Calculated properties

Compound, Symmetry, Case, Functional, Result
Mn1 O21 Pb8 Si6, R3̄c, -, r²SCAN+U, mean on site force constant (Pb) 120 N/m; mean on site force constant (Mn) 131 N/m; mean on site force constant (Si) 703 N/m; mean on site force constant (O) 266 N/m
BaAg₂SnSe₄ (barium silver tin selenide), I222, n-type conduction, HSE06+SOC, highest power factor over relaxation time (300 K) 7.7 ×10¹⁰ W/(m K² s); highest power factor over relaxation time (600 K) 14 ×10¹⁰ W/(m K² s); highest power factor over relaxation time (900 K) 19 ×10¹⁰ W/(m K² s)
AgInGa₄Te₈ (silver indium gallium telluride), C2, -, HSE06+SOC, undoped conductivity over relaxation time (600 K) 0.0020 ×10¹⁸ per Ω m s; undoped conductivity over relaxation time (900 K) 0.048 ×10¹⁸ per Ω m s
AuI (gold iodide), P4₂/ncm, -, r²SCAN+rVV10 and r²SCAN, strongest infrared line 194 cm-1; strongest infrared line's intensity 8.73 km/mol; total infrared intensity 24.2 km/mol; highest polar longitudinal frequency 197 cm-1